{"formula": "Pt8B", "sg": "Fm-3m", "xc": "r2SCAN meta-GGA", "formation energy [eV/atom]": -0.04}
{"formula": "B2 YbIr", "xc": "GGA-PBE", "formation energy [eV/atom]": -0.41}